Simulation summary

compound & symmetry & case & method & remark & result \\
\hline
Cd5SSe2Te2 & Cm, #8 & point defect Cl_Se (site 1 of 2), 1 in every 6 substituted & HSE06 & - & theoretical widest DOS gap near the Fermi level EF 1.182 eV; theoretical E_LUMO − E_HOMO 0.000 eV \\
TiV2Mo & F-43m & (110) surface, 8.6 Å film & LDA & - & density of states within about 0.2 eV of the Fermi energy 1.520 states/eV per atom \\
BiHf2Sb5 & Cm, #8 & - & OFR2 & doubtful: it includes the strain energy of another functional's geometry & formation energy referenced to the Cmcm phases of HfBi3 and HfSb3 6.217 meV atom⁻¹ \\
SnMnAg2S4 & I-4, #82 & point defect Al_Sn, 1 in every 4 substituted & r2SCAN+rVV10 & doubtful & cell spin magnetic moment 0.000 Bohr magnetons; maximum site-projected spin moment 4.195 Bohr magnetons \\
IrTiP (10-10) & P-62m, #189 & 21.5 Å slab & PET-OMat-S (machine-learned potential) & - & surface energy per unit area 2.04 J m⁻² \\
NiSrGeN (100) & P4/nmm, #129 & 3.8 Å slab & r2SCAN & - & surface energy per unit area 1.15 J m⁻² \\
CoPt5 & Cmmm & (100) surface, 7.7 Å film & HSE03 & doubtful: it includes the strain energy of another functional's geometry & surface energy per unit area 2.11 J m⁻² \\
Nb7Ti & I4/mmm, #139 & - & PBEsol & - & bulk modulus K 172 GPa \\